{"compound": "an O vacancy holding one H in amorphous In-Ga-Zn oxide (In:Ga:Zn = 2:1:3)", "system": "charge +1, with H bonded to Zn at 1.76 Å, In at 1.84 Å, and 2.79 Å from the nearest O", "method": "r2SCAN meta-GGA", "remark": "a learned potential made the glass; this method's wavenumbers just missed their lab check", "top harmonic frequency among the H vibrations [cm⁻¹]": 1638, "q_Bader(H) [e]": -0.45}
{"compound": "methylated amorphous SiO₂ as a model for SiOCH, with 2.8 Si–CH₃ nm⁻² and 1.4 OH nm⁻²", "system": "H2 adsorbed on a full inhibitor layer of butyl(dimethylamino)dimethylsilane (bound by SiMe2(nBu)(NMe2) + H* → SiC6H15* + C2H7N; 0.7 per nm²), 1.45 nm² supercell, gas pressure 10 Pa", "method": "transition-state theory on ωB97M-V//r2SCAN+rVV10", "remark": "r2SCAN+rVV10 missed its lab check on layers' densities and losses; one patch of a glass that a learned potential made; the slab may have a lower form", "log10(equilibrium coverage) of the molecularly adsorbed species at 250 °C, as a fraction of sites and with reactions neglected": -5.9}
{"compound": "amorphous Al₂O₃ with 7.2 OH/nm²", "system": "reaction O-H* + SiH3(nBu) → O-SiH2(nBu)* + H2 (SiH3(nBu) = butylsilane), 1.11 nm² surface unit cell", "method": "rev-vdW-DF2//r2SCAN+rVV10", "remark": "r2SCAN+rVV10 missed its lab check on barriers; a higher saddle may lie on the way; includes a surface proton's move; one patch of a glass that a learned potential made; the slab has a lower form", "barrier height measured from the adsorbed state [eV]": 0.88}
{"compound": "atomic Cl adsorbed on Si-terminated tetragonal MoSi2(112) precovered with 9.7 O per nm²", "system": "1.24 nm² cell", "method": "rev-vdW-DF2", "remark": "this method missed its lab check on clean surfaces; the surface itself rearranges; the layer rearranges into a lower form than its reference; the layer has a lower arrangement that the search missed; the search may have missed a lower arrangement of the layer; may include a further rebuilding of the surface", "chemisorption or physisorption energy (negative if bound) [eV]": -3.70, "adsorption energy relative to that on the clean surface (positive = destabilized) [eV]": 0.07}
{"compound": "Nb₃Au₂", "space_group": "I4/mmm, tetragonal", "system": "at the r2SCAN equilibrium geometry", "method": "r2SCAN + SOC + Boltzmann transport with a constant mean free path", "remark": "the same calculation in r2SCAN missed its lab check", "effective carrier density derived from the magnitude of the averaged Hall coefficient at 295 K [×10²² cm⁻³]": 4.85, "μH(295 K) per nm of mean free path [cm2/V·s]": 1.03}
{"compound": "an isolated pair of neutral V and Ni atoms", "system": "lowest electronic state found, relative to the separate atoms", "method": "scalar-relativistic r2SCAN", "remark": "not checked against measurements; r2SCAN's free V atom has a configuration that isn't the lowest in CCSD(T)", "V(r = 0.8 Å) [eV]": 175.7, "V(r = 0.9 Å) [eV]": 103.8, "V(r = 1 Å) [eV]": 60.79, "V(r = 1.1 Å) [eV]": 34.79, "V(r = 1.2 Å) [eV]": 19.36, "V(r = 1.3 Å) [eV]": 10.33}
{"compound": "Cu", "space_group": "Fm3̄m, cubic", "system": "(111) cleavage through a layer of interstitial H, 4.52 H atoms/nm² (1 per 4 primitive surface cells), charge-neutral supercell, cleaved between atomic layers 2.06 Å apart, H on the relaxed cleavage surface", "method": "r2SCAN meta-GGA", "net Bader charge of hydrogen [e]": -0.29, "closest H-Cu contact [angstrom]": 1.719, "signed perpendicular distance Δz of H above the outermost atom of the host [angstrom]": 0.91}
{"compound": "CF2 adsorbed on Ru(0001), with a quarter layer of O in hcp hollows (2×2)", "system": "coverage 0.99 per nm², intact", "method": "rev-vdW-DF2", "remark": "at best metastable, as a reacted form is lower in r2SCAN+rVV10", "shortest adsorbate–surface C–Ru distance [angstrom]": 2.05}
{"compound": "amorphous InGaZnO₄ quenched at 3 K/ps", "system": "O atom (bonded to 1 In and 2 Ga; 2.84 Å from the defect) at an O vacancy (charge +2; the missing O was bonded to 2 In, 1 Ga and 1 Zn; nearest metals In at 2.0 Å, Zn at 2.1 Å, Ga at 2.3 Å, In at 2.8 Å and In at 2.8 Å)", "method": "r2SCAN meta-GGA", "remark": "such values missed their lab check; a learned potential made the glass; includes a lasting rearrangement of the glass", "¹⁷O quadrupole coupling constant (C_Q) [MHz]": 5.92, "η (EFG)": 0.20}
{"compound": "gaseous BMe(OH)2⁺", "system": "doublet, cation of: dihydroxy(methyl)borane", "method": "ωB97X-D3(BJ)", "ZPVE [eV]": 1.786}
{"compound": "reaction PH₂(a) → PH(a) + H(a) on PtSi(011), Si termination, b < a < c axis convention", "method": "RPBE//rev-vdW-DF2", "remark": "not checked against measurements", "ΔE_rxn (species adsorbed separately) [eV]": -0.10}
{"compound": "Sn–O bond cleavage in Sn(OH)₃-OSn(OH)₃ (a cluster model of SnO₂) by H₂SO₄ in aqueous solution", "system": "pathway with the new ligand coordinating to the metal first, 3 additional explicit waters, preformed etchant complex at 1 mol/L", "method": "LC-ωPBE-D3(BJ)/SMD//B3LYP-D4", "remark": "this method missed its lab check; in ωB97M-V/SMD it lies below a neighboring minimum, so is no barrier from that side; includes the metal's uptake of water; the metal may hold too few waters; forms with a further bridge, which can be much lower, were left out", "G(TS2) − G(separated reactants) for H transfer at 25 °C [kJ/mol]": -94.4}
{"compound": "Al₃Ni", "space_group": "Pnma, orthorhombic", "system": "Al self-interstitial, after kicking one nickel atom out of its site", "method": "r2SCAN + dilute-defect thermodynamics", "remark": "not checked against measurements", "low-T effective defect formation energy, E_f^eff, for the on-stoichiometry crystal [eV]": 2.10}
{"compound": "loss of one H atom from surface-bound Ta(CH₃CH(CH₂)CH₃)I4 yielding Ta(CH₃C(CH₂)CH₃)I4 and H adsorbates on aluminum-terminated Al₃Ta(110)", "method": "r2SCAN+rVV10//rev-vdW-DF2", "remark": "this method puts whole depositions too far uphill", "ΔE_rxn (species adsorbed separately) [eV]": 0.61}
{"compound": "reaction SiOClBr(g) → SiClBr(g) + O(g)", "method": "PBE0-D3(BJ)//ωB97X-D3(BJ)", "remark": "not checked against measurements", "bond dissociation energy D_0 [eV]": 5.32}
{"compound": "gaseous WCl5(NH2)", "system": "name: amidopentachlorotungsten", "method": "B2GP-PLYP-D3(BJ)//ωB97X-D3(BJ)", "remark": "not checked against measurements", "ionisation energy (vertical) [eV]": 10.34, "ionization energy (adiabatic) [eV]": 9.39, "adiabatic electron affinity EA_ad [eV]": 3.61, "vertical electron detachment energy of the anion [eV]": 3.74}
{"compound": "aqueous equilibrium [Zr(OH)(H2O)6]³⁺ + H2O ⇌ [Zr(OH)2(H2O)6]²⁺ + H⁺", "method": "ωB97M-V/SMD//B3LYP-D4 with 12 explicit outer waters plus a DLPNO-CCSD(T) correction found without them", "remark": "the same calculation in ωB97M-V/SMD missed its lab check; the method's mean absolute error on like measurements is 1.9 log units; a structure keeps a stray imaginary mode", "pK_a at 25 °C": 1.8}
{"compound": "amorphous Ga-Zn-O with Ga:Zn = 1:1", "system": "Zn atom (bonded to 3 O and 1 H; to 4 O without the defect; 1.83 Å from the defect) at an O vacancy holding one H (charge +1; as H on metal; the missing O was bonded to 2 Ga and 2 Zn; nearest metals Ga at 1.8 Å, Zn at 2.0 Å, Ga at 2.5 Å, Zn at 2.7 Å and Zn at 2.9 Å)", "method": "LAK on r2SCAN geometries", "remark": "such values missed their lab check; a learned potential made the glass", "⁶⁷Zn NQCC (C_Q) [MHz]": 28.8}
{"compound": "porous organosilicate glass (SiCOH) with two methyl groups to three Si (modelled as Si27C18O45H54)", "system": "one H2O molecule, at one cell's lowest site, centred 2.69 Å from the nearest atom of the undisturbed glass, closest contact H to O 1.99 Å", "method": "PBE0-D3(BJ) on r2SCAN+rVV10 geometries", "remark": "not checked against measurements; the glass is a bond-switching model", "E_sol (vs. free gas, < 0 if bound) [eV]": -0.39}
{"compound": "Mo₃Al", "space_group": "Pm3̄n, cubic", "system": "(210) facet, outer planes as cut: AlMo4/Mo/Al/Mo at depths of 0.0/0.6/1.1/1.7 Å", "method": "optB88-vdW//rev-vdW-DF2", "remark": "not checked against measurements", "surface energy σ (at mid-range chemical potentials) [J/m2]": 3.14}
{"compound": "non-crystalline Si₃N₄ with 4.3 surface NH₂ and 4.3 surface NH per square nanometer", "system": "bis(ethylcyclopentadienyl)ruthenium adsorbed on a full inhibitor layer of acetylacetone (enol) (bound by Hacac + NH2* → C5H7O2* + NH3; 3.4 per nm²), 1.16 nm² surface unit cell", "method": "transition-state theory on r2SCAN+rVV10", "remark": "not checked against measurements; one patch of a glass that a learned potential made; the slab has a lower form; with estimated vibrations", "Arrhenius E_des for intact molecular desorption at 250 °C [eV]": 0.65, "log10(A_des / s⁻¹) for molecular desorption at 250 °C": 18.2, "log10(k_des/s⁻¹) for molecular desorption at 150 °C": 10.4, "log10(k_des/s⁻¹) for molecular desorption at 250 °C": 11.9, "log10(k_des/s⁻¹) for molecular desorption at 350 °C": 12.9}
{"compound": "Li₂AgAl", "space_group": "F4̄3m, cubic", "method": "PBEsol + Boltzmann transport", "remark": "the same calculation in r2SCAN missed its lab check", "carrier mean free path of the electrons at 295 K, as the ρλ product over the electron-phonon resistivity [nm]": 13.8, "electronic mean free path at 295 K, weighted by contribution to the current [nm]": 14.3}
{"compound": "hydrogen-covered Si(001)-(2×1) surface, apart from the reaction site, with one phosphorus atom directly underneath that site", "system": "reaction Ge2H6(g) → GeH3* + GeH3* (dissociative adsorption) at the two atoms of one dimer (bare Si and bare Si), surface cell area 2.36 nm²", "method": "r2SCAN+rVV10", "product Ge–Si distance for the shorter of the two bonds formed in the reaction [angstrom]": 2.37, "d(Ge–Si) in the product (longer of the two new bonds) [angstrom]": 2.38}
{"compound": "monoclinic ZrO2", "space_group": "P21/c", "system": "As on Zr's site, charge 0, spin 1/2, about C1 symmetry, nucleus: O with 1 As at 1.81 Å and 2 Zr at 2.16 to 2.21 Å, 1.81 Å from the atom with the most spin", "method": "r2SCAN on HSE06 geometries", "remark": "this charge is never the stable one; in a test radical the isotropic part was over 25% off the all-electron value", "isotropic part of the ¹⁷O hyperfine tensor [MHz]": -48.9, "uniaxial hyperfine constant b of the oxygen-17 nucleus (A∥ = a + 2b) [MHz]": -21.7}
{"compound": "tetragonal (P42/nmc) HfO2 with Sc on 12.5% of the cation sites and compensating vacancies on 3.12% of the O sites", "system": "clamped to the polar phase's (111) plane at -2% biaxial strain, in its own lowest orientation, one quasi-random Hf28Sc4O62 cell", "method": "r2SCAN+rVV10", "remark": "this method missed its lab check; the tetragonal cell is distorted, and is tetragonal only on average", "average clamped static dielectric constant": 28.6, "zero-frequency out-of-plane permittivity, strain-clamped, with the fourfold axis roughly 55° from the film normal": 32.1, "smallest principal component of the clamped static dielectric tensor": 20.8, "intermediate principal value of the clamped static dielectric tensor": 28.2, "maximum principal value of the clamped static dielectric tensor (constant strain)": 36.9}
{"compound": "gas-phase electron-impact dissociative ionization e + La(NH₂)₃ → La(NH₂)₂⁺ + NH₂ + 2e", "method": "CCSD(T)//ωB97X-D3(BJ)", "remark": "not checked against measurements", "minimum energy thermochemically required for the reaction at 0 K [eV]": 8.88}
{"compound": "AlN", "system": "N-site Si, charge -1, atom: Al with 3 N at 1.89 to 1.90 Å and 1 Si at 2.19 Å, 2.2 Å from the defect", "method": "HSE06 ΔSCF on r2SCAN geometries", "remark": "such values missed their lab check, which had only other elements", "Al 2p binding energy shift with respect to the pristine bulk [eV]": -1.53}
{"compound": "gas-phase dissociative ionization e⁻ + NsBu2 → CH3CHNCH(CH3)CH2CH3⁺ + C2H5 + 2 e⁻", "system": "parent molecule: di-sec-butylaminyl radical", "method": "PBE0-D3(BJ)//ωB97X-D3(BJ)", "remark": "not checked against measurements", "minimum energy thermochemically required for the reaction at 0 K [eV]": 9.03}
{"compound": "InMe3 adsorbed on bare Mo(110)", "system": "molecularly adsorbed at 0.89 per nm²", "method": "r2SCAN+rVV10", "remark": "partly dissociated, with a bond stretched by over 18%; at best metastable, as a reacted form is lower in r2SCAN+rVV10", "net atoms-in-molecules (Bader) charge on the adsorbate [e]": -0.42, "adsorbate-induced work-function shift, Δφ [eV]": -0.25}
{"compound": "GaN(10-10), with one F on each top Ga and one H on each top N", "system": "etch step *GaF + *N + HF(g) + H2O(g) → *GaF-F + *N-H + H2O(g) (HF splitting its H-F bond over GaF and N, with H2O as the proton's relay), 0.99 nm² cell", "method": "transition-state theory on r2SCAN+rVV10", "remark": "not checked against measurements", "log10(k/s⁻¹) from the adsorbed state at 25 °C": -24.7, "log10(k/s⁻¹) from the adsorbed state at 250 °C": -9.4, "log10(k/s⁻¹) from the adsorbed state at 600 °C": -1.3}
{"compound": "AlBr₂Cl on Al-terminated gamma-TiAl(110)", "method": "rev-vdW-DF2", "remark": "this method missed its lab check", "chemisorption or physisorption energy (negative if bound) [eV]": -2.09, "E_form using solid Al and HBr, HCl and H₂ gases as references [eV]": -5.09}
{"compound": "GaEt3 adsorbed on a free monolayer of WSe2", "system": "molecularly adsorbed at 0.66 per nm²", "method": "rev-vdW-DF2//r2SCAN+rVV10", "remark": "not checked against measurements", "E_slab+ads − E_slab − E_ads,free [eV]": -0.67}